{"compound": "bare Ir(111)", "system": "reaction MoO2Cl2 → MoO2Cl* + Cl* (dissociative adsorption), 1.02 nm² cell", "method": "r2SCAN+rVV10", "remark": "the saddle covers only a later part of the step", "Bader charge on the reacting Ir atom in the transition state [e]": -0.03, "Bader charge on the reacting Mo atom in the transition state [e]": 2.06, "Bader charge on the reacting Cl atom in the transition state [e]": -0.42}